Np2O5 in C2/c was studied in r2SCAN, where its K0 equals 110 GPa.

Within r2SCAN, Ca2Pt3InGe4 in P-4m2 is found to have a 4s-projected electron count per Ge site in the occupied bands of 1.5, a germanium 4s band centre (filled states only, Fermi level at zero) of -9.01 eV, a 4p-projected electron count per Ge site in the occupied bands of 3.1 and a germanium 4p band centre (filled states only, Fermi level at zero) of -3.62 eV.

Within HSE06, HgMnS2 in R-3m is found to have a calculated band gap Eg of 0.15 eV.

LaMn2Al9 in P6/mmm was studied in r2SCAN, where its real part of the relative permittivity at 633 nm equals 1.6 and its ε2 at 633 nm equals 33.

Within r2SCAN, 193Ir Mössbauer spectroscopy of Y2IrB6 in Pbam is found to have an Ir IS vs. Ir metal of -0.10 mm/s.

sodium tetrafluorobromate (NaBrF4) in I4/mcm was studied in r2SCAN, where its elastic modulus c11 equals 44.2 GPa, its elastic modulus c12 equals 30.5 GPa, its elastic modulus c13 equals 22.5 GPa, its elastic modulus c33 equals 67.2 GPa, its elastic modulus c44 equals 21.0 GPa and its elastic modulus c66 equals 25.7 GPa.

Cu2AgZn in Pmmn was studied in r2SCAN, where its ε2^inter(0.5 eV) equals 19, its ε2^inter(0.75 eV) equals 15, its ε2^inter(1 eV) equals 20, its ε2^inter(1.25 eV) equals 24, its ε2^inter(1.5 eV) equals 19 and its ε2^inter(2 eV) equals 5.1.

Within r2SCAN, ScNi2In in P63/mmc is found to have a mean Bader charge on scandium atoms of 1.51 e, a mean Bader charge on nickel atoms of -0.74 e and a mean Bader charge on indium atoms of -0.02 e.

YRu2Ge3 in Cmcm was studied in r2SCAN, where its average interband ε₂ between 800 and 2500 nm equals 26.

Within r2SCAN, NaNbB4 in P6/mmm is found to have an ε2^inter(0.5 eV) of 18, an ε2^inter(0.75 eV) of 16, an ε2^inter(1 eV) of 14, an ε2^inter(1.25 eV) of 15, an ε2^inter(1.5 eV) of 15 and an ε2^inter(2 eV) of 15.

MnPd8Sb2 in Imm2 was studied in r2SCAN, where its electronic density of states N(EF) with SO coupling equals 0.45 per eV per atom.

Sr3Cu8Zn3 in Immm was studied in r2SCAN, where its Sr 4d PDOS at EF (states/eV/Sr atom) equals 0.51, its Cu 3d PDOS at EF (states/eV/Cu atom) equals 0.077 and its Zn 3d PDOS at EF (states/eV/Zn atom) equals 0.007.

Within r2SCAN+U, CdMn2TiO6 in R3 is found to have a valence band effective density of states Nv at 300 K of 1.6e+20 cm^-3, a valence-band separation Ev1 − Ev2 within the VBM spin channel of 0.34 eV and a ΔE to VB top of opposite spin of 1.47 eV.

Within r2SCAN, Mn4FeCo10Ga5 in R-3m is found to have a cell volume per atom of 11.5 A^3/atom.

Within r2SCAN+rVV10, TlBaSeBr in R-3m is found to have an E_above_hull of 86 meV per atom, an E_coh per atom of 3.82 eV per atom, a density of 5.66 g/cm3 and a ΔHf (incl. SOC) of -1.604 eV per atom.

Am2PoO2 in I4/mmm was studied in r2SCAN, where its net magnetic moment μ equals 2.40 Bohr magnetons per atom.